Computed values

trigonal SnSi4C5 (P3m1), neutral silicon vacancy (site 1 of 4), 30-atom supercell, elemental reference states | LDA (remark: doubtful: it includes the strain energy of another functional's geometry) | energy of formation 7.81 eV
hexagonal CaCuP (P6_3/mmc), neutral phosphorus vacancy, 24-atom supercell, elemental reference states | PBEsol | energy of formation 3.87 eV
Y2InGaAl2N6 (P1), neutral N vacancy (site 1 of 6), 36-atom cell, from the pure elements | PBE | energy of formation 3.41 eV
rhombohedral InAlN2 (R-3m), neutral interstitial lithium, biaxially strained by -0.5% in the (0001) plane (ordered-cell indices), supercell of 28 atoms, chemical potentials of the pure elements | PBE+D3(BJ) (remark: doubtful: it includes the strain energy of another functional's geometry) | energy of formation 3.14 eV
monoclinic InGa3AlSb5 (Cm), neutral antimony vacancy (next to 1 Al and 3 Ga), 30-atom supercell, elemental reference states | r²SCAN (remark: doubtful: it includes the strain energy of another functional's geometry) | energy of formation 3.47 eV
trigonal W2SSe3 (P3m1), neutral sulfur antisite on the selenium site (site 2 of 3), 24-atom supercell, elemental reference states | MACE-MPA-0 (machine-learned potential) (remark: doubtful: it includes the strain energy of another functional's geometry) | energy of formation -0.43 eV
Co2Al5 (P63/mmc), neutral Co vacancy (12-fold site), 28-atom cell, Al-rich | LAK (remark: doubtful: it includes the strain energy of another functional's geometry) | energy of formation 0.82 eV
rhombohedral ScInN2 (R-3m), neutral nitrogen vacancy (next to 3 In and 3 Sc), 32-atom supercell, elemental reference states | PET-MAD-S 1.6 (machine-learned potential) | energy of formation 2.57 eV
rhombohedral AlInGa2O6 (R3), neutral oxygen self-interstitial, 40-atom supercell, elemental reference states | r²SCAN | energy of formation 2.50 eV
triclinic KLi4NbO5 (P-1), neutral lithium antisite on the niobium site, 44-atom supercell, elemental reference states | r²SCAN+D3(BJ)-ATM (remark: doubtful: it includes the strain energy of another functional's geometry) | energy of formation 12.64 eV
trigonal GeSi4C (P3m1), neutral carbon self-interstitial, 24-atom supercell, elemental reference states | MACE-MPA-0 (machine-learned potential) | energy of formation 1.51 eV
monoclinic MgHgI4 (P2_1/m), neutral magnesium vacancy, 24-atom supercell, elemental reference states | PET-OMat-S+D3(BJ) (machine-learned potential) | energy of formation 3.96 eV
SnSi3C4 (P3m1), neutral Si-on-C antisite (site 3 of 4), under -1.5% of biaxial strain in the (0001) plane (on the ordered crystal's own axes), 32-atom cell, from the pure elements | PET-OMat-S+D3(BJ) (machine-learned potential) | energy of formation 3.66 eV
BeCd4Zn3Te8 (Pm), neutral Zn-on-Cd antisite (site 2 of 4), 32-atom cell, from the pure elements | PET-OMAD-S (machine-learned potential) | energy of formation -0.10 eV
rhombohedral GaP (R-3m), neutral gallium antisite on the phosphorus site, Ga-rich chemical potentials, 28 atoms per supercell, biaxial ε∥ = +0.75% in (0001) | SCAN (remark: doubtful: it includes the strain energy of another functional's geometry) | energy of formation 1.40 eV
orthorhombic KNa2AuO2 (Pnnm), neutral potassium vacancy, 24-atom supercell, elemental reference states | SevenNet-l3i5 (machine-learned potential) | energy of formation 1.76 eV